Computed values

Calculations on the reaction Ta(N(CH3)2)5(g) + 2/3 Si3H8(g) → TaSi2(s) + 5 CH3NCH2(g) + 31/6 H2(g) with ωB97M(2) with measured sublimation enthalpies and rev-vdW-DF2's formation energy of the solid (remark: the same calculation in ωB97M-V missed its lab check) yield a ΔrH(298 K) of 4.70 eV.
Calculations on the reaction Si-O + NH3 → Si-NH2 + H-O of one molecule with one Si-O bond in BPSG with an atomic ratio B:P:Si = 3:2:14 (modeled as Si₂₈B₆P₄O₇₅) (transition structure for scission of a representative 1.61 Å bond in a 150° Si–O–Si bridge, target Si bound to 4 O, departing O to 2 Si) with r2SCAN+rVV10 (remark: the glass is a bond-switching model) yield an imaginary normal-mode frequency with the remainder of the glass matrix immobilized of 690 cm-1, a Si–O distance for the scissile bond (attacked to departing atom) of 2.44 Å, a distance of the molecule's nitrogen atom from the attacked silicon atom of 1.81 Å, an internuclear distance r from the transferred H to the N of the attacking molecule of 1.20 Å and a leaving O–transferred H separation of 1.31 Å.
With r²SCAN, we obtain for the vacancy–vacancy complex (V(In)–V(P)) in zinc-blende InP (charge 0, atom: P with 4 In at 2.52 to 2.61 Å, 4.2 Å from the defect) a ground-state Bader charge of P of -0.82 e and a Δq_Bader(P) relative to the pristine bulk of 0.00 e.
With r2SCAN+rVV10, we obtain for the reaction Ti(NMe2)4 → C8H23N4Ti* + H* (by C-H scission; Ti(NMe2)4 = tetrakis(dimethylamido)titanium) on clean ruthenium (0001) surface (1.01 nm² of surface per supercell) (remark: crowded by its periodic images) a q_Bader of the reacting Ru atom at the transition state of 0.04 e, a q_Bader of the reacting C atom at the transition state of 0.22 e and a q_Bader of the reacting H atom at the transition state of -0.04 e.